DFT results

[r2SCAN] alpha-GaPO4 (P3121), O and P on each other's sites, charge: 0 (remark: ends as another defect, in which an exchanged atom lies far from the site that it was given): energy required to interchange two atoms on nearby lattice sites = 12.30 eV